compound, space group, system, theory, remark, result
nickeline (nickel monoarsenide), -, -, r2SCAN + Boltzmann transport, this method missed its lab check; the lattice has imaginary phonons at 295 K in one or more functionals, "a-axis electron mean free path at 295 K, ρλ/ρ_ph 6.10 nm; phonon-limited electron mean free path at 295 K along the c axis, calculated as ρλ divided by the phonon-limited resistivity 5.24 nm; current-weighted electron mean free path along the a axis at 295 K 6.37 nm; current-weighted electron MFP along c at 295 K 6.28 nm"
low-density a-InGaZnO4 (ρ = 4.75 g/cm³), -, "O atom (bonded to 2 In and 1 Ga; 2.42 Å from the defect) at interstitial H (charge +1; as a hydroxyl; nearest metals Zn at 2.6 Å, In at 2.6 Å, In at 2.7 Å, Ga at 3.3 Å and Ga at 3.6 Å)", LAK on r2SCAN geometries, such values missed their lab check; a learned potential made the glass; includes a lasting rearrangement of the glass, ¹⁷O C_Q 3.65 MHz
β-Si3N4(0001) with 6.0 NH2 and 6.0 NH per nm², -, "band of the antisymmetric N-H stretch of weakly hydrogen-bonded NH2 bonded to Si (3 modes per cell) at the reacting site before the step N-H* + Hf(OMe)4 → N-Hf(OMe)3* + MeOH, 1.5 nm² cell", DFT-PBEsol, not checked against measurements, IR intensity per cell from the dynamic dipole normal to the surface 23 km/mol
amorphous In-Zn oxide (In:Zn = 1:3), -, "Zn atom (neighbours O at 1.98, 2.06, 2.08 and 2.32 Å; H at 1.71 Å; nearest metal Zn at 2.82 Å; 1.71 Å from the defect) at interstitial H (charge -1; as H on metal; nearest metals Zn at 1.7 Å, Zn at 1.8 Å, In at 2.7 Å, Zn at 2.7 Å and Zn at 2.9 Å)", r2SCAN ΔSCF, "not checked against measurements; a learned potential made the glass; usually not the lowest form at this charge; without the cell's charged background, about 0.2 eV higher per unit of positive charge", "E_B(Zn 2p) − ⟨E_B(Zn 2p, defect-free film)⟩ 0.13 eV"
the gas-phase dissociative ionization e⁻ + CCl2I2 → CCl2I + I⁺ + 2 e⁻, -, -, r2SCAN-D4//ωB97X-D3(BJ), -, reaction threshold energy from thermochemistry at 0 K 11.77 eV
amorphous hydrogenated silicon nitride (SiN:H) with 20 atomic percent hydrogen (simulation cell Si44N62H26), -, "one Kr atom, at the diffusion-path bottleneck for a single cell, surrounding ring of 7 Si and 7 N, nearest atom of the undisturbed glass 1.71 Å from the centre, closest gas–glass pair Kr–H at 2.42 Å", r2SCAN+rVV10, not checked against measurements; the glass is a bond-switching model; bonds of the glass change, "permeation energy barrier ΔE_perm (top of the easiest pathway through the glass, with the free gas as zero) 4.23 eV; diffusion activation energy E_D (maximum along the most favourable pathway through the glass, measured from the most stable site) 3.50 eV; ZPE correction to the activation energy of permeation 0.03 eV"
phosphosilicate glass (PSG) with P:Si = 1:8 (Si32P4O74 model), -, "reaction Si-O + HCl → Si-Cl + H-O of one molecule with one Si-O bond, site selected as typical, Si–O distance 1.63 Å, first shell of 4 O for the attacked Si and 2 Si for the leaving O, Si–O–Si = 156°", r2SCAN+rVV10, the glass is a bond-switching model, zero-point contribution to the precursor-state energy (referenced to the gas-phase molecule and pristine glass) 0.05 eV; ZPE correction to ΔE_rxn (relative to the separated gas molecule and glass) 0.15 eV
"Ni(PF3) adsorbate on NiSi2(111), Si-terminated", -, -, optB88-vdW//rev-vdW-DF2, the same calculation in rev-vdW-DF2 missed its lab check, "ΔE_form (ref. Ni(s), HF(g), PH3(g), H2(g)) -3.13 eV"
"(Mg, Zr)-codoped w-GaN with Mg on 25% and Zr on 25% of cation sites", -, "0 GPa, one Ga24Mg12Zr12N48 quasirandom supercell, spatially uniform +P to −P switching through P6_3/mmc", r2SCAN+rVV10, -, average relative displacement of anions and cations on polarization reversal 1.110 Å; path-averaged effective charge of an anion -3.01 e
bond scission of adsorbed SiHCl that gives SiCl* and H* on rhodium (211), -, -, optB88-vdW//rev-vdW-DF2, the same calculation in rev-vdW-DF2 missed its lab check, activation energy (E_a) relative to the adsorbed reactant state 0.11 eV
zinc-blende GeSi, F-43m, N on Ge's site, DFT-HSE06, -, nearest-neighbor N-Si distance (charge state 0) 1.85 Å; magnitude of the N displacement from its lattice site for defect charge 0 0.53 Å; nearest-neighbor N-Si distance (charge state -1) 1.81 Å; magnitude of the N displacement from its lattice site for defect charge -1 0.71 Å
gaseous In(MeCp), -, name: (methylcyclopentadienyl)indium, ωB97M-V//ωB97X-D3(BJ), -, C 2p contribution to the hole orbital after ionisation without geometry relaxation 87 %; In 5p contribution to the hole orbital after ionisation without geometry relaxation 6 %; H 1s contribution to the hole orbital after ionisation without geometry relaxation 4 %; RMS radius of the orbital vacated by vertical ionization 1.9 Å
gas-phase dissociative electron attachment e⁻ + Te(vinyl)Cl → Te(vinyl)⁻ + Cl, -, -, B2GP-PLYP-D3(BJ)//ωB97X-D3(BJ), not checked against measurements, reaction threshold energy from thermochemistry at 0 K 0.65 eV
bare Ru(0001), -, "band of the skeletal bend at C bonded to two C and N (mixed with the skeletal bend at CH bonded to two C and Ru; the 2nd highest in wavenumber of 3 such; one mode per cell) at the reacting site after the step aniline → NHPh* + H* (aniline dissociates at a bond to H), 1.0 nm² cell", DFT-PBEsol, not checked against measurements; the product may have lower forms, IR intensity per cell from the dynamic dipole normal to the surface 0.2 km/mol
Ti-doped rocksalt ZnO with Ti on 2.08% of cation sites and charge-compensating cation vacancies on 2.08%, -, "no applied stress, one SQS realization with cell contents Zn46TiO48", DFT-r2SCAN, the same calculation in r2SCAN+rVV10 missed its lab check, relative energy with respect to the wurtzite phase 167.5 meV per formula unit
monoclinic zirconium(IV) oxide, "P2_1/c, #14", "Sn replacing Zr, ground-state configuration in each charge state", DFT-HSE06, the supercell may bias an open shell's anisotropy; not checked against measurements, "thermodynamic transition level ε(+1/0) relative to the valence band maximum at a hydrostatic volumetric strain of -1.5% 0.255 eV; thermodynamic transition level ε(+1/0) relative to the valence band maximum at a hydrostatic volumetric strain of +1.5% 0.302 eV; (+1/0) charge transition level above the VBM at -2% biaxial strain in the (001) plane 0.295 eV; (+1/0) charge transition level above the VBM at +2% biaxial strain in the (001) plane 0.319 eV; thermodynamic transition level ε(+1/0) relative to the valence band maximum, uniaxial stress along [100] giving -1% strain 0.277 eV; thermodynamic transition level ε(+1/0) relative to the valence band maximum, uniaxial stress along [100] giving +1% strain 0.274 eV"
periclase (magnesium monoxide), -, "vanadium replacing Mg, charge-neutral, N↑ − N↓ = 3", DFT-r2SCAN, -, V self-force constant (same in all directions) 18.8 eV/Å²
"amorphous mixed oxide of indium, gallium and zinc in the atomic proportions 1:3:6", -, "Zn atom (bonded to 4 O; 2.61 Å from the defect) at an O vacancy (charge +2; the missing O was bonded to 4 Zn; nearest metals Zn at 2.2 Å, Zn at 2.3 Å, Zn at 2.5 Å, Zn at 2.6 Å and Zn at 2.7 Å)", DFT-r2SCAN, such values missed their lab check; a learned potential made the glass, electric quadrupole interaction constant C_Q(⁶⁷Zn) 38.1 MHz; η (EFG) 0.55
gaseous Rh(hfac)(CO), -, name: carbonyl(hexafluoroacetylacetonato)rhodium, ωB97X-D3(BJ), -, Hirshfeld charge on Rh 0.30 e; Hirshfeld charge on the hexafluoroacetylacetonato ligand -0.28 e; net Hirshfeld charge on coordinated CO -0.02 e
subsurface interstitial O under the ferromagnetic Co(0001) surface, -, "2.1 O/nm², most stable site at a depth of 2.15–4.3 Å", BEEF-vdW on rescaled rev-vdW-DF2 geometries, the same calculation in rev-vdW-DF2 missed its lab check on pure metals, energy of absorption of oxygen with respect to gaseous H2O minus H2 (negative when exothermic) 2.43 eV; ΔE relative to on-surface O 2.61 eV
amorphous indium zinc oxide with an atomic In:Zn ratio of 1:2, -, "O atom (bonded to 3 In and 1 Zn; 3.23 Å from the defect) at an O vacancy (charge 0; the missing O was bonded to 2 In and 2 Zn; nearest metals Zn at 1.7 Å, In at 1.8 Å, In at 2.1 Å, Zn at 2.9 Å and Zn at 3.5 Å)", DFT-r2SCAN, not checked against measurements; a learned potential made the glass; it may ionize in a larger cell; with the core hole its sign may differ, initial-state O 1s core-level binding energy shift relative to the O average in the defect-free film -0.06 eV; initial-state chemical shift of the O 1s XPS binding energy from the same atom's defect-free value 0.03 eV
gas-phase abstraction Ir(MeCp)(cod) + OH → Ir(cyclo[CH2CH2CHCHCH2CHCHCH])(MeCp) + H2O, -, "cod: 1,5-cyclooctadiene", ωB97M-V//ωB97X-D3(BJ), this method missed its lab check on activation energies, enthalpy of the doublet transition state relative to the separated reactants at 298 K -21.8 kJ/mol
transformation of CH3C(O)OOH plus Si(GeH3)3(OSiH3) into CH3COOH plus Si(GeH3)2(OGeH3)(OSiH3) under aqueous conditions, -, "1 molar in pure water, molecules treated as undissociated, explicit solvent omitted", LC-ωPBE-D3(BJ)/SMD//B3LYP-D4, checked against only a few measurements, Gibbs free energy change for the reaction at 25 °C -444.5 kJ/mol
Mo3B2, "P4/mbm, #127", r2SCAN-relaxed structure, r2SCAN + Boltzmann transport with a constant mean free path, not checked against measurements, "orbital contribution to the transverse MR ratio (3-axis avg., B·λ = 100 T·nm) 1.9 %; orbital contribution to the transverse MR ratio (3-axis avg., B·λ = 1000 T·nm) 34 %; orbital contribution to the longitudinal magnetoresistance at Bλ = 100 T nm, averaged over x, y and z 0.78 %; orbital contribution to the longitudinal magnetoresistance at Bλ = 1000 T nm, averaged over x, y and z 13 %"
isolated Cu atom dissolved in bond-switching-generated amorphous SiO2 of standard density, -, "in the +2 charge state, mean over the most stable site of each cell", DFT-r2SCAN, this method missed its lab check; the glass is a bond-switching model, separation of the copper atom from its closest neighbor 1.96 Å
"amorphous mixed oxide of indium, gallium and zinc in the atomic proportions 4:2:3", -, "Ga atom (bonded to 4 O; to 5 O without the defect; 2.38 Å from the defect) at interstitial H (charge +1; as a hydroxyl; nearest metals Ga at 2.4 Å, Zn at 2.5 Å, In at 2.5 Å, Zn at 2.7 Å and In at 2.7 Å)", HSE06 on r2SCAN geometries, such values missed their lab check; a learned potential made the glass, ⁷¹Ga NMR quadrupolar coupling parameter C_Q -11.1 MHz
gas-phase ligand-exchange reaction TaBr5 + AlH3 → TaHBr4 + AlH2Br, -, -, ωB97M-V//ωB97X-D3(BJ), -, κ_Eck at 100 °C for the highest-lying TS 1; κ_Eck at 200 °C for the highest-lying TS 1; κ_Eck at 300 °C for the highest-lying TS 1; κ_Eck at 400 °C for the highest-lying TS 1
"Ni-substituted Pbca HfO2 (antipolar orthorhombic), Ni/(all cations) = 9.38%, compensating O vacancy site fraction = 4.69%", -, "no applied stress, one SQS realization with cell contents Hf29Ni3O61", r2SCAN+rVV10, not checked against measurements; an electronic state is unsure, "energy difference from the polar Pca2_1 phase, E − E(Pca2_1) -10.8 meV per formula unit"
substitutional Ag at the Cu site 1.0 Å below the Al-terminated θ-CuAl2(001) surface, -, -, rev-vdW-DF2, this method missed its lab check on pure metals, "formation energy of substitutional Ag on the Cu site (referenced to the elemental solids) 0.40 eV; seg. energy (ref. like site at depth 3.5 Å, negative favors this site) -0.33 eV"
gaseous ZrFCl, -, name: chlorofluorozirconium, B2GP-PLYP-D3(BJ)//ωB97X-D3(BJ), "not a one-electron transition, so may not be a spectrum's first strong band", vertical ionisation energy (VIE) 7.39 eV
"amorphous mixed oxide of indium, gallium and zinc in the atomic proportions 2:1:2", -, "O atom (bonded to 3 In and 1 Ga; 3.45 Å from the defect) at an O vacancy (charge 0; the missing O was bonded to 1 In, 1 Ga and 2 Zn; nearest metals Zn at 1.5 Å, Ga at 1.7 Å, In at 1.9 Å, Zn at 2.6 Å and Zn at 3.6 Å)", DFT-r2SCAN, such values missed their lab check; a learned potential made the glass, ¹⁷O C_Q 2.21 MHz; η (EFG) 0.66
NiCl2(10-14), -, "reaction Ni(CO)2* + 2 Cl* → Ni vacancy + NiCl2(CO)2(g) at a top Ni atom (originally bonded to 5 Cl), 1.44 nm² cell", rev-vdW-DF2//r2SCAN+rVV10, not checked against measurements, desorption energy of the etching product 1.14 eV